First-principles data

| compound | symmetry | system | theory | remark | result |
|---|---|---|---|---|---|
| GeCSe4 | Cc | - | optB86b-vdW | doubtful: it includes the strain energy of another functional's geometry | formation energy 0.32 eV/atom |
| In2Ba3O6 | I4/mmm | +1.2% uniaxial strain along [001] | MACE-MPA-0 (machine-learned potential) | - | energy relative to the unstrained cell 0.896 meV/atom; uniaxial stress, positive in tension 1.314 GPa |